According to HSE, AlB2N3 in Cm has a theoretical band gap of 4.05 eV.